Relaxed structures from a DFT study of interstitial Na at the Frank partial of interstitial type in Si (Fd-3m)

They can include metastable forms and reference structures, such as a clean host or a free molecule. Learned potentials proposed many of the starting structures, and made any amorphous part.

The defect in the dipole's cell (NaSi624, charge +1), relaxed in r2SCAN:
625
Lattice="20.0514 -20.3168 -0.0005 20.2121 20.3168 -0.0013 0 0 15.3992" pbc="T T T"
Si 25.354 -12.394 0.02
Si 18.645 -9.757 0.018
Si 14.113 -9.165 0.003
Si 20.893 -9.009 0.039
Si 14.13 -6.773 0.042
Si 25.558 6.786 0.041
Si 18.798 9.017 0.036
Si 25.578 9.178 0.001
Si 21.046 9.767 0.015
Si 14.334 12.397 0.018
Si 25.364 -10.052 0.058
Si 27.648 -9.526 0.101
Si 27.636 -7.146 0.117
Si 20.916 -6.658 0.078
Si 29.899 -6.574 0.13
Si 23.194 -5.97 0.099
Si 16.364 -5.899 0.067
Si 23.234 -3.594 0.139
Si 16.377 -3.519 0.117
Si 11.798 -2.812 0.119
Si 18.654 -2.738 0.128
Si 21.031 2.749 0.127
Si 27.888 2.829 0.119
Si 23.308 3.531 0.117
Si 16.448 3.604 0.138
Si 23.324 5.911 0.065
Si 16.491 5.98 0.098
Si 9.774 6.563 0.131
Si 18.77 6.666 0.077
Si 12.038 7.144 0.118
Si 12.033 9.526 0.101
Si 14.319 10.053 0.056
Si 29.852 -4.178 0.179
Si 25.519 -2.884 0.167
Si 18.704 -0.366 0.191
Si 20.979 0.378 0.191
Si 14.162 2.895 0.166
Si 9.757 4.166 0.176
Si 25.505 -0.462 0.28
Si 14.172 0.473 0.278
Si 11.913 -0.295 0.424
Si 27.762 0.311 0.427
Si 8.304 -1.339 1.472
Si 31.384 1.371 1.488
Si 6.017 -1.135 1.596
Si 33.672 1.172 1.601
Si 33.721 -1.085 1.698
Si 5.957 1.126 1.655
Si 3.848 1.958 1.739
Si 37.82 1.983 1.731
Si 22.097 18.348 1.732
Si 19.754 -19.143 1.752
Si 17.562 -15.991 1.836
Si 6.389 -4.77 1.839
Si 8.506 -3.635 1.839
Si 35.885 -1.895 1.837
Si 31.184 3.666 1.845
Si 33.307 4.788 1.842
Si 22.138 16.007 1.832
Si 19.952 19.163 1.751
Si 24.119 -16.059 1.869
Si 19.757 -15.201 1.855
Si 13.078 -13.203 1.868
Si 26.44 -13.25 1.944
Si 19.752 -12.87 1.898
Si 15.262 -12.229 1.888
Si 21.987 -12.143 1.919
Si 15.269 -9.872 1.925
Si 10.806 -9.576 1.891
Si 17.498 -9.017 1.946
Si 10.854 -7.197 1.887
Si 33.318 -4.731 1.901
Si 35.67 -4.258 1.94
Si 6.363 4.741 1.897
Si 28.836 7.21 1.887
Si 22.194 9.028 1.944
Si 28.885 9.59 1.889
Si 24.422 9.886 1.923
Si 17.71 12.15 1.916
Si 24.433 12.243 1.884
Si 19.944 12.879 1.895
Si 26.615 13.221 1.864
Si 13.249 13.257 1.94
Si 19.946 15.21 1.851
Si 28.735 -10.438 2.03
Si 22.005 -9.808 1.961
Si 24.28 -9.182 1.985
Si 30.994 -7.49 2.042
Si 24.299 -6.819 2.021
Si 17.514 -6.656 1.988
Si 26.578 -6.202 2.047
Si 12.975 -6.032 1.97
Si 19.775 -5.881 2.007
Si 12.965 -3.595 2.034
Si 19.806 -3.518 2.048
Si 15.224 -2.736 2.049
Si 24.462 2.749 2.049
Si 19.878 3.528 2.048
Si 26.722 3.609 2.035
Si 19.913 5.891 2.005
Si 26.715 6.046 1.969
Si 13.104 6.209 2.046
Si 22.174 6.667 1.986
Si 15.384 6.826 2.019
Si 8.692 7.498 2.041
Si 15.407 9.189 1.983
Si 17.683 9.814 1.957
Si 10.951 10.445 2.03
Si 26.605 -3.793 2.085
Si 22.093 -2.787 2.067
Si 22.116 -0.411 2.124
Si 17.566 0.422 2.123
Si 17.591 2.798 2.066
Si 10.79 3.158 2.135
Si 13.068 3.801 2.082
Si 28.879 -3.143 2.151
Si 15.3 -0.341 2.176
Si 24.381 0.353 2.178
Si 28.804 -0.703 2.424
Si 10.878 0.72 2.423
Si 8.829 -0.069 3.334
Si 30.852 0.089 3.341
Si 5.042 -1.928 3.543
Si 32.52 -1.578 3.605
Si 2.889 -1.157 3.647
Si 7.157 1.597 3.575
Si 34.653 1.947 3.554
Si 20.766 -18.339 3.681
Si 36.889 -1.102 3.736
Si 2.851 1.156 3.663
Si 36.816 1.204 3.658
Si 18.956 18.354 3.686
Si 20.833 -15.997 3.775
Si 23.05 -15.26 3.797
Si 16.468 -15.225 3.769
Si 16.429 -12.903 3.809
Si 23.077 -12.946 3.841
Si 18.642 -12.097 3.827
Si 11.952 -10.232 3.817
Si 9.707 -6.542 3.802
Si 5.187 -4.217 3.754
Si 9.729 -4.152 3.786
Si 32.237 -3.866 3.82
Si 7.445 3.882 3.819
Si 29.959 4.171 3.792
Si 34.509 4.237 3.759
Si 29.983 6.56 3.803
Si 32.119 7.72 3.796
Si 27.739 10.247 3.815
Si 21.055 12.107 3.823
Si 27.785 12.611 3.793
Si 16.618 12.936 3.844
Si 23.267 12.917 3.805
Si 16.68 15.246 3.842
Si 23.233 15.239 3.763
Si 18.883 16.013 3.777
Si 25.357 -12.39 3.87
Si 25.369 -10.047 3.908
Si 18.645 -9.757 3.868
Si 14.113 -9.164 3.853
Si 20.893 -9.008 3.889
Si 14.13 -6.773 3.892
Si 20.916 -6.658 3.928
Si 23.194 -5.97 3.95
Si 16.364 -5.899 3.916
Si 23.325 5.911 3.914
Si 16.491 5.979 3.947
Si 18.771 6.666 3.926
Si 25.558 6.786 3.89
Si 18.798 9.017 3.885
Si 25.579 9.177 3.85
Si 21.046 9.766 3.865
Si 14.318 10.054 3.905
Si 14.334 12.399 3.869
Si 27.653 -9.518 3.952
Si 27.647 -7.136 3.968
Si 29.911 -6.555 3.982
Si 29.925 -4.158 4.03
Si 23.234 -3.594 3.99
Si 16.377 -3.519 3.967
Si 25.518 -2.883 4.02
Si 11.798 -2.813 3.969
Si 18.654 -2.738 3.977
Si 18.704 -0.366 4.041
Si 20.979 0.377 4.041
Si 21.031 2.749 3.976
Si 27.889 2.828 3.97
Si 14.162 2.895 4.016
Si 23.308 3.531 3.966
Si 16.447 3.603 3.988
Si 9.757 4.166 4.026
Si 9.774 6.563 3.981
Si 12.038 7.144 3.968
Si 12.034 9.526 3.951
Si 25.511 -0.462 4.13
Si 14.172 0.473 4.128
Si 11.912 -0.295 4.273
Si 27.77 0.31 4.277
Si 8.305 -1.339 5.321
Si 31.386 1.358 5.328
Si 6.019 -1.135 5.446
Si 33.735 -1.105 5.523
Si 5.957 1.126 5.505
Si 33.674 1.155 5.455
Si 19.755 -19.142 5.602
Si 35.841 -1.944 5.61
Si 3.849 1.959 5.588
Si 37.824 1.998 5.593
Si 22.103 18.349 5.584
Si 19.96 19.164 5.607
Si 24.12 -16.058 5.719
Si 17.565 -15.981 5.691
Si 19.761 -15.196 5.705
Si 13.078 -13.205 5.718
Si 19.754 -12.866 5.748
Si 15.261 -12.229 5.738
Si 10.806 -9.576 5.741
Si 10.854 -7.197 5.737
Si 6.392 -4.77 5.687
Si 33.328 -4.733 5.741
Si 35.623 -4.244 5.723
Si 8.507 -3.635 5.688
Si 31.186 3.655 5.692
Si 6.363 4.742 5.747
Si 33.304 4.786 5.692
Si 28.835 7.212 5.738
Si 28.884 9.591 5.74
Si 24.434 12.242 5.734
Si 19.945 12.879 5.744
Si 26.616 13.221 5.714
Si 19.952 15.21 5.705
Si 22.144 16.007 5.684
Si 26.441 -13.249 5.794
Si 21.989 -12.141 5.769
Si 15.269 -9.872 5.775
Si 22.007 -9.806 5.811
Si 24.282 -9.18 5.835
Si 17.498 -9.017 5.796
Si 17.514 -6.656 5.837
Si 12.975 -6.032 5.82
Si 26.715 6.046 5.819
Si 22.175 6.666 5.835
Si 22.195 9.027 5.793
Si 15.408 9.188 5.832
Si 17.685 9.809 5.809
Si 24.422 9.885 5.772
Si 17.712 12.142 5.771
Si 13.248 13.258 5.792
Si 28.736 -10.438 5.88
Si 30.995 -7.491 5.89
Si 24.302 -6.817 5.87
Si 26.581 -6.199 5.896
Si 19.775 -5.881 5.856
Si 26.615 -3.791 5.932
Si 12.964 -3.595 5.884
Si 19.806 -3.518 5.898
Si 22.092 -2.786 5.917
Si 15.224 -2.736 5.899
Si 24.462 2.749 5.898
Si 17.591 2.798 5.916
Si 19.879 3.527 5.897
Si 26.722 3.609 5.885
Si 13.068 3.801 5.931
Si 19.913 5.89 5.853
Si 13.104 6.208 5.896
Si 15.384 6.825 5.869
Si 8.692 7.499 5.89
Si 10.951 10.446 5.88
Si 28.893 -3.145 5.988
Si 22.118 -0.41 5.974
Si 15.3 -0.341 6.026
Si 17.565 0.421 5.973
Si 24.383 0.354 6.027
Si 10.79 3.157 5.985
Si 28.809 -0.706 6.275
Si 10.877 0.719 6.273
Si 8.828 -0.069 7.184
Si 30.859 0.083 7.187
Si 5.047 -1.928 7.394
Si 32.53 -1.582 7.437
Si 7.156 1.596 7.425
Si 34.656 1.946 7.4
Si 20.768 -18.338 7.531
Si 2.895 -1.156 7.497
Si 36.854 -1.135 7.518
Si 2.852 1.157 7.513
Si 36.81 1.179 7.498
Si 18.937 18.355 7.529
Si 20.835 -15.996 7.625
Si 23.051 -15.259 7.647
Si 16.465 -15.219 7.619
Si 5.192 -4.217 7.604
Si 9.729 -4.152 7.636
Si 29.961 4.167 7.639
Si 34.51 4.236 7.607
Si 32.119 7.719 7.646
Si 27.785 12.612 7.644
Si 23.24 15.237 7.611
Si 16.654 15.266 7.635
Si 18.869 16.012 7.619
Si 16.428 -12.899 7.66
Si 23.078 -12.946 7.691
Si 25.357 -12.39 7.719
Si 18.642 -12.096 7.677
Si 11.952 -10.233 7.667
Si 18.646 -9.756 7.718
Si 14.112 -9.165 7.703
Si 20.894 -9.008 7.738
Si 14.13 -6.773 7.742
Si 9.707 -6.542 7.652
Si 32.242 -3.87 7.659
Si 7.445 3.882 7.669
Si 29.984 6.558 7.652
Si 25.558 6.786 7.74
Si 18.801 9.009 7.733
Si 25.579 9.178 7.701
Si 21.047 9.765 7.715
Si 27.738 10.247 7.665
Si 21.057 12.105 7.671
Si 14.336 12.396 7.715
Si 23.269 12.916 7.655
Si 16.615 12.952 7.686
Si 25.369 -10.047 7.757
Si 27.654 -9.517 7.801
Si 27.648 -7.135 7.817
Si 20.917 -6.657 7.778
Si 29.912 -6.554 7.829
Si 23.195 -5.969 7.798
Si 16.364 -5.899 7.766
Si 23.236 -3.593 7.838
Si 16.377 -3.519 7.817
Si 11.798 -2.813 7.819
Si 18.654 -2.738 7.827
Si 21.031 2.75 7.826
Si 27.89 2.827 7.819
Si 23.308 3.531 7.816
Si 16.447 3.603 7.838
Si 23.324 5.911 7.765
Si 16.491 5.978 7.797
Si 9.774 6.563 7.83
Si 18.772 6.661 7.775
Si 12.038 7.143 7.817
Si 12.034 9.525 7.8
Si 14.319 10.053 7.754
Si 29.929 -4.157 7.874
Si 25.521 -2.883 7.865
Si 18.704 -0.366 7.891
Si 20.979 0.378 7.89
Si 14.161 2.894 7.866
Si 9.757 4.166 7.875
Si 25.513 -0.462 7.978
Si 14.172 0.473 7.978
Si 11.912 -0.295 8.123
Si 27.772 0.31 8.124
Si 8.305 -1.339 9.172
Si 31.389 1.355 9.173
Si 6.019 -1.135 9.298
Si 33.676 1.151 9.299
Si 19.754 -19.143 9.45
Si 35.843 -1.945 9.428
Si 33.735 -1.109 9.363
Si 5.957 1.126 9.355
Si 3.849 1.958 9.439
Si 37.822 1.992 9.427
Si 22.101 18.348 9.429
Si 19.957 19.162 9.444
Si 17.564 -15.985 9.535
Si 6.392 -4.77 9.539
Si 35.622 -4.245 9.54
Si 8.507 -3.635 9.539
Si 31.186 3.652 9.539
Si 33.304 4.784 9.541
Si 19.957 15.209 9.539
Si 22.147 16.006 9.528
Si 24.12 -16.059 9.569
Si 19.759 -15.198 9.554
Si 13.078 -13.207 9.568
Si 26.441 -13.25 9.643
Si 19.754 -12.868 9.597
Si 15.261 -12.229 9.589
Si 21.988 -12.141 9.619
Si 15.269 -9.873 9.626
Si 10.806 -9.576 9.591
Si 17.497 -9.017 9.646
Si 10.854 -7.197 9.587
Si 33.327 -4.737 9.58
Si 6.363 4.741 9.597
Si 28.835 7.212 9.586
Si 22.195 9.028 9.643
Si 28.884 9.591 9.589
Si 24.422 9.885 9.623
Si 17.714 12.135 9.604
Si 24.434 12.242 9.584
Si 19.945 12.877 9.591
Si 26.616 13.221 9.564
Si 13.247 13.255 9.636
Si 28.736 -10.439 9.729
Si 22.007 -9.806 9.66
Si 24.282 -9.18 9.684
Si 30.995 -7.492 9.737
Si 24.301 -6.817 9.72
Si 17.514 -6.656 9.687
Si 26.581 -6.199 9.744
Si 12.975 -6.032 9.67
Si 19.775 -5.881 9.706
Si 12.964 -3.595 9.734
Si 19.805 -3.518 9.747
Si 15.224 -2.736 9.749
Si 24.462 2.749 9.748
Si 19.878 3.527 9.748
Si 26.722 3.609 9.733
Si 19.913 5.89 9.705
Si 26.714 6.046 9.669
Si 13.104 6.208 9.745
Si 22.174 6.666 9.686
Si 15.384 6.824 9.719
Si 8.692 7.498 9.74
Si 15.408 9.187 9.68
Si 17.686 9.804 9.653
Si 10.95 10.445 9.729
Si 26.614 -3.791 9.779
Si 28.892 -3.145 9.832
Si 22.092 -2.787 9.765
Si 22.117 -0.41 9.822
Si 17.566 0.422 9.823
Si 17.591 2.798 9.766
Si 10.79 3.157 9.835
Si 13.068 3.8 9.781
Si 15.3 -0.341 9.876
Si 24.382 0.354 9.874
Si 28.808 -0.706 10.124
Si 10.878 0.719 10.123
Si 8.829 -0.069 11.035
Si 30.859 0.083 11.033
Si 5.042 -1.928 11.244
Si 34.652 1.94 11.248
Si 32.531 -1.583 11.281
Si 2.888 -1.158 11.346
Si 36.875 -1.115 11.316
Si 36.814 1.194 11.341
Si 7.157 1.596 11.275
Si 20.765 -18.34 11.379
Si 2.85 1.155 11.363
Si 16.696 15.23 11.409
Si 18.949 18.354 11.373
Si 20.833 -15.997 11.475
Si 23.05 -15.26 11.497
Si 16.466 -15.227 11.468
Si 16.428 -12.905 11.509
Si 23.077 -12.947 11.541
Si 18.642 -12.098 11.526
Si 11.952 -10.233 11.517
Si 9.707 -6.542 11.502
Si 5.188 -4.217 11.454
Si 9.729 -4.152 11.487
Si 32.232 -3.871 11.491
Si 7.445 3.882 11.518
Si 29.96 4.169 11.485
Si 34.509 4.231 11.456
Si 29.983 6.559 11.501
Si 32.119 7.72 11.495
Si 27.738 10.247 11.515
Si 21.055 12.106 11.521
Si 27.785 12.611 11.494
Si 16.621 12.925 11.525
Si 23.267 12.917 11.505
Si 23.234 15.238 11.462
Si 18.891 16.012 11.459
Si 25.356 -12.391 11.569
Si 25.368 -10.048 11.607
Si 18.645 -9.757 11.567
Si 14.112 -9.164 11.553
Si 20.893 -9.009 11.588
Si 14.13 -6.773 11.592
Si 20.916 -6.658 11.627
Si 23.194 -5.97 11.647
Si 16.364 -5.899 11.616
Si 23.324 5.911 11.615
Si 16.491 5.979 11.647
Si 18.771 6.666 11.627
Si 25.558 6.786 11.59
Si 18.798 9.016 11.585
Si 25.579 9.178 11.551
Si 12.033 9.524 11.649
Si 21.046 9.766 11.565
Si 14.319 10.051 11.603
Si 14.334 12.394 11.559
Si 27.652 -9.519 11.65
Si 27.646 -7.137 11.666
Si 29.91 -6.557 11.676
Si 29.922 -4.159 11.72
Si 23.233 -3.594 11.687
Si 16.377 -3.519 11.667
Si 25.517 -2.883 11.711
Si 11.798 -2.813 11.669
Si 18.654 -2.738 11.677
Si 18.704 -0.366 11.74
Si 20.979 0.377 11.74
Si 21.031 2.749 11.677
Si 27.889 2.829 11.668
Si 14.162 2.895 11.716
Si 23.308 3.531 11.666
Si 16.447 3.603 11.688
Si 9.757 4.165 11.725
Si 9.774 6.562 11.68
Si 12.038 7.143 11.667
Si 25.508 -0.461 11.827
Si 14.172 0.473 11.828
Si 11.912 -0.295 11.973
Si 27.766 0.312 11.969
Si 8.304 -1.339 13.022
Si 31.395 1.366 13.01
Si 6.017 -1.135 13.146
Si 35.883 -1.935 13.218
Si 33.725 -1.116 13.217
Si 5.957 1.126 13.205
Si 33.679 1.148 13.155
Si 19.753 -19.144 13.3
Si 35.68 -4.301 13.301
Si 3.848 1.957 13.288
Si 37.819 1.982 13.284
Si 22.095 18.348 13.281
Si 19.949 19.161 13.299
Si 24.119 -16.06 13.419
Si 17.562 -15.992 13.388
Si 19.757 -15.201 13.404
Si 13.079 -13.204 13.417
Si 19.752 -12.87 13.447
Si 15.262 -12.229 13.437
Si 10.806 -9.576 13.44
Si 10.854 -7.197 13.436
Si 6.39 -4.77 13.389
Si 33.315 -4.754 13.4
Si 8.506 -3.636 13.388
Si 31.189 3.661 13.386
Si 6.363 4.74 13.447
Si 33.307 4.788 13.389
Si 28.835 7.211 13.436
Si 28.885 9.59 13.439
Si 24.433 12.243 13.434
Si 19.945 12.879 13.442
Si 26.615 13.221 13.414
Si 19.948 15.209 13.397
Si 22.14 16.007 13.381
Si 26.439 -13.251 13.493
Si 21.987 -12.143 13.469
Si 15.27 -9.873 13.475
Si 22.005 -9.808 13.51
Si 24.28 -9.182 13.534
Si 17.498 -9.017 13.496
Si 17.514 -6.656 13.537
Si 12.974 -6.032 13.52
Si 26.714 6.046 13.519
Si 22.174 6.667 13.536
Si 22.194 9.028 13.493
Si 15.408 9.19 13.532
Si 17.684 9.814 13.508
Si 24.422 9.886 13.472
Si 17.711 12.15 13.466
Si 13.246 13.241 13.487
Si 28.733 -10.441 13.578
Si 30.99 -7.496 13.585
Si 24.299 -6.818 13.569
Si 26.579 -6.2 13.593
Si 19.775 -5.881 13.556
Si 26.605 -3.791 13.627
Si 12.965 -3.595 13.584
Si 19.806 -3.518 13.598
Si 22.093 -2.787 13.616
Si 15.224 -2.736 13.598
Si 24.462 2.749 13.598
Si 17.591 2.798 13.616
Si 19.878 3.528 13.597
Si 26.721 3.609 13.583
Si 13.068 3.801 13.631
Si 19.912 5.891 13.555
Si 13.104 6.209 13.595
Si 15.385 6.826 13.569
Si 8.691 7.497 13.59
Si 10.949 10.441 13.578
Si 28.88 -3.142 13.674
Si 22.117 -0.411 13.673
Si 15.3 -0.341 13.725
Si 17.566 0.422 13.673
Si 24.382 0.353 13.725
Si 10.79 3.158 13.684
Si 28.791 -0.702 13.97
Si 10.878 0.719 13.972
Si 8.829 -0.069 14.884
Si 30.818 0.144 14.884
Si 5.041 -1.928 15.093
Si 32.436 -1.546 15.149
Si 7.157 1.596 15.124
Si 34.656 1.946 15.096
Si 20.765 -18.341 15.229
Si 2.888 -1.158 15.196
Si 36.858 -1.145 15.219
Si 2.85 1.155 15.213
Si 36.808 1.171 15.196
Si 18.943 18.352 15.231
Si 20.833 -15.999 15.324
Si 23.049 -15.262 15.346
Si 16.467 -15.225 15.317
Si 5.187 -4.217 15.304
Si 9.728 -4.152 15.336
Si 32.14 -3.892 15.349
Na 34.614 -3.022 15.268
Si 29.962 4.167 15.336
Si 34.51 4.236 15.306
Si 32.119 7.72 15.345
Si 27.785 12.611 15.343
Si 23.232 15.239 15.312
Si 16.663 15.265 15.334
Si 18.876 16.011 15.318
Si 16.429 -12.903 15.359
Si 23.075 -12.949 15.391
Si 18.642 -12.097 15.376
Si 11.952 -10.233 15.366
Si 9.707 -6.542 15.351
Si 7.445 3.882 15.368
Si 29.984 6.558 15.35
Si 27.738 10.247 15.365
Si 21.054 12.108 15.372
Si 23.266 12.917 15.355
Si 16.613 12.951 15.388
